At the HSE06 level, Pd2AgCu5 (#139) shows a mean density of states in a window of roughly ±0.4 eV centred on EF of 0.231 states/eV per atom. At the MVS level, Pb substituting for Ir in IrCuAl2 (Cmme) (12.5% Pb) shows a mean density of states in a window of roughly ±0.4 eV centred on EF of 0.229 states/eV per atom.